Calculated properties

formula; symmetry; system; functional; remark; result
TiNbN2; P4/mmm; -; DFT (PBEsol); -; "N(E) within ~0.2 eV of E_F 0.430 states/eV per atom; mean Fermi velocity ⟨v_F⟩ 8.425 10⁵ m/s"
TiNiSi2; P4/mmm; +0.75% isotropic strain within the (010) plane; DFT (PBE); -; "N(E) within ~0.2 eV of E_F 0.495 states/eV per atom; mean Fermi velocity ⟨v_F⟩ 4.165 10⁵ m/s"
LaYCo4P4; C2/m; AFM stacking of FM (110) layers; DFT (PBE); -; "N(E) within ~0.2 eV of E_F 1.167 states/eV per atom; maximum local spin moment 0.113 μB; relative energy (reference: run with ferromagnetic initial moments) 74.67 meV per Co atom"
LaNi2Ge2; I4/mmm; -; LAK; -; N(E) within ~0.2 eV of E_F 0.748 states/eV per atom
ZrMo3N4; P-3m1; -; r2SCAN meta-GGA; -; N(E) within ~0.2 eV of E_F 0.372 states/eV per atom
PdNiGe2; P2_1/m; -; DFT (PBE); -; N(E) within ~0.2 eV of E_F 0.369 states/eV per atom
Ti5Al2C3; R-3m; +3% isotropic strain within the (0001) plane; DFT (PBEsol); -; N(E) within ~0.2 eV of E_F 0.304 states/eV per atom
SnTiSSe3; P3m1; -; DFT (PBEsol); -; N(E) within ~0.2 eV of E_F 0.131 states/eV per atom
copper aluminum oxide; P4/mmm; -; PBE+D3(BJ); -; "N(E) within ~0.2 eV of E_F 0.263 states/eV per atom; mean Fermi velocity ⟨v_F⟩ 1.796 10⁵ m/s"
HfTa2C2Si; P-3m1; under 10 GPa; DFT (PBE); -; N(E) within ~0.2 eV of E_F 0.559 states/eV per atom
TiWN; Cm; -; rev-vdW-DF2; -; N(E) within ~0.2 eV of E_F 0.371 states/eV per atom
ordered Zr0.25Ti0.75Si0.75Ge0.25; Pm; -; DFT (PBEsol); -; N(E) within ~0.2 eV of E_F 0.299 states/eV per atom
MoReS2Te2; P3m1; -; PBE+D3(BJ); -; N(E) within ~0.2 eV of E_F 0.429 states/eV per atom
Tl2WCl6; Fm-3m; on the lattice of Cs2WCl6; DFT (PBE); -; N(E) within ~0.2 eV of E_F 1.350 states/eV per atom
LaAg2In; Fm-3m; +2.25% biaxial strain in the (110) plane, other dimensions held; DFT (PBE); -; "N(E) within ~0.2 eV of E_F 0.434 states/eV per atom; mean Fermi velocity ⟨v_F⟩ 5.901 10⁵ m/s; E_strained − E_unstrained 9.803 meV/atom; average in-plane normal stress (+ tensile, − compressive) 2.771 GPa"
L10 CuNi; -; +1% uniaxial strain parallel to [100]; DFT (PBEsol); doubtful; N(E) within ~0.2 eV of E_F 1.155 states/eV per atom